First-principles data

Q: What does HSE06 (partly with r²SCAN force constants) + T-matrix and Boltzmann transport give for fluorine incorporated on the oxygen sublattice (F_O) in corundum (aluminum(III) oxide) (charge +1, no free-carrier scattering, averaged over directions) (remark: the same calculation in r2SCAN missed its lab check on dopants that give free carriers; the defect's scattering is probably a little low)?
A: The number density of defects degrading the 300 K lattice thermal conductivity by 10% is 1.7e+20 cm^-3.

Q: What does r²SCAN+rVV10 with HSE06 band edges give for potassium incorporated on the indium sublattice (K_In) in zinc-blende indium monophosphide (remark: a further charge may be stable)?
A: The q_max (stable charge states) is 0.00 e and the lowest thermodynamically stable charge state is -2 e.

Q: What does PBEsol + non-self-consistent spin-orbit coupling on rescaled r²SCAN geometries give for a free-standing 1.17 nm thick (11-20) film of WC [P-6m2] (8 atomic layers, 300 K, current along [0001]) (remark: not checked against measurements; functionals differ widely on its moments)?
A: The width-normalized ballistic conductance is 7.03 G₀/nm, the area-normalized ballistic conductance is 0.469 ×10¹⁵ S/m², the ballistic conductance per area normalized to the bulk value is 1.96 and the electrical conductivity normalized to the bulk value for the same constant relaxation time is 1.36.

Q: What does r²SCAN+rVV10 give for one N2 molecule in non-crystalline HfSiO4 (at one cell's lowest site, centred 2.97 Å from the nearest atom of the undisturbed glass, closest contact N to Hf 2.65 Å) (remark: not checked against measurements; a learned potential made the glass)?
A: The ΔE_sol (free gas → dissolved state, negative if exothermic) is -0.38 eV and the solution-energy zero-point correction ΔE_ZPE is 0.04 eV.

Task: estimate the rev-vdW-DF2 result for the reaction 1/2 [RhCl(CO)2]2(g) → Rh(s) + 1/2 Cl2(g) + 2 CO(g) (remark: this method missed its lab check, putting depositions too far uphill).
Answer: reaction energy from total electronic energies 2.45 eV, reaction Gibbs energy at 200 °C with all gaseous species at partial pressures of 1 bar 1.01 eV, reaction Gibbs energy at 300 °C with all gaseous species at partial pressures of 1 bar 0.74 eV and reaction Gibbs energy at 400 °C with all gaseous species at partial pressures of 1 bar 0.47 eV

Q: What does transition-state theory on r²SCAN+rVV10 give for the reaction HfCp(NMe2)3 → Hf(C5H5)(NMe2)2* + NMe2* (HfCp(NMe2)3 = (cyclopentadienyl)tris(dimethylamido)hafnium) at a full inhibitor layer of trimethylamine (bound by NMe3 → C3H8N* + ½ H2; 3.4 per nm²) on clean W(110) surface (1.48 nm² cell, gas at 10 Pa) (remark: not checked against measurements; from a constrained structure, not a true saddle; with estimated vibrations)?
A: The log10 of the forward prefactor in s⁻¹ at 250 °C, with the adsorbed state as the initial state is 8.2 and the decadic logarithm of the rate coefficient in s⁻¹ for reaction out of the adsorbed state at 250 °C is -29.1.

Task: estimate the r2SCAN result for an O atom (bonded to 1 Ga and 2 Zn; 2.84 Å from the defect) at an O vacancy (charge 0; the missing O was bonded to 3 Ga; nearest metals Ga at 1.5 Å, Ga at 1.7 Å, Ga at 2.6 Å, Ga at 3.4 Å and Zn at 3.4 Å) in amorphous indium gallium zinc oxide with an atomic ratio of In:Ga:Zn = 1:2:1 (remark: not checked against measurements; a learned potential made the glass; with the core hole its sign may differ).
Answer: initial-state O 1s binding energy relative to the average for oxygen in the defect-free film -0.40 eV and O 1s BE shift (initial state only, same atom, defective minus pristine) 0.15 eV

Task: estimate the PBEsol ΔSCF on r²SCAN+rVV10 geometries result for an Al atom (in C4H10AlO4; bonded to O and C, and to 2 O of the surface) of the adsorbed product of the step O-AlMe(OiPr)* + O3 → O-Al(OiPr)(CH2-OOOH)* (earlier: AlMe2(OiPr) monomer binds at O-H and loses Me as CH4) on (101) surface of α-cristobalite SiO2 with a single-silanol density of 4.9 nm⁻² (coverage 0.61 per nm²) (remark: not checked against measurements; the product may have lower forms).
Answer: Al 2p3/2 CLS (ref. Al bonded to O and 2 C in gas-phase DMAI) 0.18 eV